When a Ga atom (bonded to 4 O; to 5 O without the defect; 2.35 Å from the defect) at an O vacancy (charge +2; the missing O was bonded to 3 Ga and 1 Zn; nearest metals Ga at 2.1 Å, Zn at 2.3 Å, Ga at 2.4 Å, Ga at 2.4 Å and Ga at 3.1 Å) in reduced-density amorphous InGaZnO₄ (ρ = 5.53 g cm⁻³) is calculated with HSE06 on r²SCAN geometries (remark: such values missed their lab check; a learned potential made the glass), the quadrupole coupling C_Q of ⁷¹Ga is -17.4 MHz.